DFT results

AM05 gives InAuS3 in Cc (biaxial ε∥ = -1.5%, (001) plane) a mean electron effective mass of 0.69 m_e.

DFT (PBE) gives ordered Sn0.2Si0.8C in P3m1 a mean electron effective mass of 0.33 m_e.

DFT (PBEsol) gives GaAl3N4 in Pm a mean electron effective mass of 0.27 m_e.

DFT (PBE) predicts that CdZn3S3Se in Cm has a mean electron effective mass of 0.14 m_e.